Task: estimate the PBEsol result for CaCu4Mg2 (space group I4/mcm) (remark: without LO-TO splitting).
Answer: maximum zone-center phonon frequency (no LO-TO splitting) 300 cm-1

Task: estimate the PET-MAD-S 1.6 (machine-learned potential) result for HfP2Sr (space group R3m) (remark: without LO-TO splitting).
Answer: maximum zone-center phonon frequency (no LO-TO splitting) 342 cm-1